## aqueous conversion of [Y(C4H4O6)(H2O)5]⁺ (dodecahedral, singlet, ligand bound by 1 alcohol OH and 2 carboxyl O, protonated at alcohol O and coordinated alcohol O) to [Y(C4H4O6)(H2O)4]⁺ (capped trigonal prismatic, singlet, ligand bound by 1 alcohol OH and 2 carboxyl O, protonated at alcohol O and coordinated alcohol O), balanced by liquid water; ligand, in any protonation state: L-tartrate
LC-ωPBE-D3(BJ)/SMD//B3LYP-D4 with no outer waters results
remark: not checked against measurements
ΔG° at 25 °C: 4.3 kJ/mol

## the aqueous conversion of [TaO(C2HO4)(C2O4)(H2O)2] (pentagonal bipyramidal, singlet, ligand bound by 4 carboxyl O, protonated at carboxyl O) to [Ta(C2O4)2(OH)(H2O)2] (capped octahedral, singlet, ligand bound by 4 carboxyl O), balanced by liquid water; ligand, in any protonation state: oxalate
ωB97M-V/SMD//B3LYP-D4 with 12 explicit outer waters and a learned potential's vibrations results
remark: not checked against measurements; unsure by about 10 kJ/mol
ΔG° at 25 °C: 13.0 kJ/mol

## aqueous conversion of [Mn(SO4)(H2O)5] (octahedral, sextet, ligand bound by 1 sulfuryl O) to [Mn(SO4)(H2O)4] (octahedral, sextet, ligand bound by 2 sulfuryl O), balanced by liquid water; ligand, in any protonation state: sulfate
LC-ωPBE-D3(BJ)/SMD//B3LYP-D4 with no outer waters results
remark: not checked against measurements
ΔG° at 25 °C: 5.9 kJ/mol

## aqueous conversion of [Zn(C2H3O2)(H2O)5]⁺ (octahedral, singlet, ligand bound by 1 carboxyl O) to [Zn(C2H3O2)(H2O)4]⁺ (octahedral, singlet, ligand bound by 2 carboxyl O), balanced by liquid water; ligand, in any protonation state: acetate
r2SCAN-D4/SMD//B3LYP-D4 with no outer waters results
remark: not checked against measurements
ΔG° at 25 °C: 6.1 kJ/mol

## the aqueous conversion of [Fe(C3H5NO2S)(H2O)3]⁺ (octahedral, sextet, ligand bound by 1 amine N, 1 carboxyl O and 1 thiol S) to [Fe(C3H6NO2S)(OH)(H2O)2]⁺ (trigonal bipyramidal, sextet, ligand bound by 1 carboxyl O and 1 thiol S, protonated at amine N), balanced by liquid water; ligand, in any protonation state: L-cysteinate
PBE0-D3(BJ)/SMD//B3LYP-D4 with no outer waters results
remark: not checked against measurements; a ligand is largely a radical, so the oxidation state is only formal
ΔG° at 25 °C: 22.3 kJ/mol

## aqueous conversion of [Mn(NH3)2(OH)(H2O)2]⁺ (trigonal bipyramidal, sextet) to [Mn(NH3)2(OH)(H2O)]⁺ (tetrahedral, sextet), balanced by liquid water
r2SCAN-D4/SMD//B3LYP-D4 with no outer waters results
remark: not checked against measurements
ΔG° at 25 °C: -3.1 kJ/mol

## aqueous conversion of [FeF3(H2O)3]⁻ (octahedral, quintet) to [FeF3(H2O)]⁻ (tetrahedral, quintet), balanced by liquid water
ωB97M-V/SMD//B3LYP-D4 with 12 explicit outer waters and a learned potential's vibrations results
remark: not checked against measurements; unsure by about 10 kJ/mol
ΔG° at 25 °C: 38.0 kJ/mol

## aqueous conversion of [Ag(SO4)(H2O)3]⁻ (distorted tetrahedral, singlet, ligand bound by 1 sulfuryl O) to [Ag(SO4)(H2O)2]⁻ (T-shaped, singlet, ligand bound by 1 sulfuryl O), balanced by liquid water; ligand, in any protonation state: sulfate
PBE0-D3(BJ)/SMD//B3LYP-D4 with no outer waters results
remark: not checked against measurements; a structure keeps a stray imaginary mode
ΔG° at 25 °C: -1.2 kJ/mol

## aqueous conversion of [Fe(C6H4O2)(OH)(H2O)3] (distorted octahedral, sextet, ligand bound by 2 phenolic O) to [Fe(C6H5O2)(OH)2(H2O)2] (octahedral, sextet, ligand bound by 1 phenolic O and 1 phenolic OH, protonated at coordinated phenolic O), balanced by liquid water; ligand, in any protonation state: catecholate
ωB97M-V/SMD//B3LYP-D4 with no outer waters results
remark: not checked against measurements
ΔG° at 25 °C: 16.8 kJ/mol

## aqueous conversion of [Hg(C2H5NO2)(OH)(H2O)]⁺ (seesaw, singlet, ligand bound by 1 amine N and 1 carboxyl O, protonated at carboxyl O) to [Hg(C2H5NO2)(OH)]⁺ (T-shaped, singlet, ligand bound by 1 amine N and 1 carboxyl O, protonated at carboxyl O), balanced by liquid water; ligand, in any protonation state: glycinate
ωB97M-V/SMD//B3LYP-D4 with 12 explicit outer waters and a learned potential's vibrations results
remark: not checked against measurements; unsure by about 10 kJ/mol
ΔG° at 25 °C: 13.0 kJ/mol

## aqueous conversion of [MoO3(C2O4)]²⁻ (distorted trigonal bipyramidal, singlet, ligand bound by 2 carboxyl O) to [MoO3(C2O4)(H2O)]²⁻ (octahedral, singlet, ligand bound by 2 carboxyl O), balanced by liquid water; ligand, in any protonation state: oxalate
r2SCAN-D4/SMD//B3LYP-D4 with no outer waters results
remark: not checked against measurements
ΔG° at 25 °C: 6.2 kJ/mol

## aqueous conversion of C6H8NO6⁻ (singlet, protonated at amine N and carboxyl O) to C6H8NO6⁻ (singlet, closed by a hydrogen bond from an acidic OH to another of its oxygens, protonated at amine N and carboxyl O), ligand, in any protonation state: nitrilotriacetate
ωB97M-V/SMD//B3LYP-D4 with no outer waters results
remark: not checked against measurements
ΔG° at 25 °C: 6.0 kJ/mol

## aqueous conversion of [In(NO3)(OH)(H2O)4]⁺ (octahedral, singlet, ligand bound by 1 O) to [In(NO3)(OH)(H2O)3]⁺ (octahedral, singlet, ligand bound by 2 O), balanced by liquid water; ligand, in any protonation state: nitrate
r2SCAN-D4/SMD//B3LYP-D4 with no outer waters results
remark: not checked against measurements
ΔG° at 25 °C: 9.2 kJ/mol

## aqueous conversion of [Fe(H2NSO3)(H2O)5]²⁺ (octahedral, sextet, ligand bound by 1 sulfuryl O) to [Fe(H3NSO3)(OH)(H2O)4]²⁺ (octahedral, sextet, ligand bound by 1 sulfuryl O, protonated at amide N), balanced by liquid water; ligand, in any protonation state: sulfamate
LC-ωPBE-D3(BJ)/SMD//B3LYP-D4 with no outer waters results
remark: not checked against measurements
ΔG° at 25 °C: 8.1 kJ/mol

## aqueous conversion of [Y(C4H4O6)(H2O)5]⁺ (square antiprismatic, singlet, ligand bound by 1 alcohol OH and 2 carboxyl O, protonated at alcohol O and coordinated alcohol O) to [Y(C4H4O6)(H2O)6]⁺ (capped square antiprismatic, singlet, ligand bound by 1 alcohol OH and 2 carboxyl O, protonated at alcohol O and coordinated alcohol O), balanced by liquid water; ligand, in any protonation state: L-tartrate
ωB97M-V/SMD//B3LYP-D4 with 12 explicit outer waters and a learned potential's vibrations results
remark: not checked against measurements; unsure by about 10 kJ/mol
ΔG° at 25 °C: 6.0 kJ/mol

## aqueous conversion of [Zn(NH2OH)(OH)(H2O)4]⁺ (octahedral, singlet, ligand bound by 1 amine N, protonated at O on N) to [Zn(NH2OH)(OH)(H2O)2]⁺ (tetrahedral, singlet, ligand bound by 1 amine N, protonated at O on N), balanced by liquid water; ligand, in any protonation state: hydroxylamine
LC-ωPBE-D3(BJ)/SMD//B3LYP-D4 with no outer waters results
remark: not checked against measurements
ΔG° at 25 °C: -6.4 kJ/mol